{"formula": "previously adsorbate-free (110) face of GaAs loaded with 2.2 HCl per square nanometer", "case": "reaction HCl(g) → HCl(surface, split or whole), surface area of 1.35 nm² per cell", "xc": "HSE06//r²SCAN+rVV10", "remark": "r2SCAN+rVV10 missed its lab check on metals", "coverage-averaged reaction energy, 0 → this coverage [eV]": -1.16, "mean energy of reaction for raising the coverage from 0.7 per nm² to this value [eV]": -1.21}
{"formula": "initially bare NiSi(010), in the setting Pnma, whose b is the shortest axis, after adsorbing 7.1 N per nm²", "case": "reaction N(g) → N(surface), 1.13 nm² cell", "xc": "RPBE//r²SCAN+rVV10", "remark": "not checked against measurements; a rebuilt layer, which a real surface needn't reach; the starting surface has a lower form", "coverage-averaged reaction energy, 0 → this coverage [eV]": -5.60}
{"formula": "diamond(100)-(2×1), with one H on each dimer atom, after replacing 4.0 H per nm² by Br", "case": "reaction H(surface) + HBr(g) → Br(surface) + H2(g), 1.01 nm² cell", "xc": "rev-vdW-DF2//r²SCAN+rVV10", "remark": "r2SCAN+rVV10 missed its lab check on metals", "coverage-averaged reaction energy, 0 → this coverage [eV]": 0.51, "mean energy of reaction for raising the coverage from 1.0 per nm² to this value [eV]": 0.52}
{"formula": "Si(111):F with one F on every top-layer Si atom, plus 10.4 adsorbed F per nm²", "case": "reaction HF(g) → F(surface) + 1/2 H2(g), surface area of 1.15 nm² per cell", "xc": "rev-vdW-DF2//r²SCAN+rVV10", "remark": "r2SCAN+rVV10 missed its lab check on metals; a rebuilt layer, which a real surface needn't reach", "coverage-averaged reaction energy, 0 → this coverage [eV]": -1.13}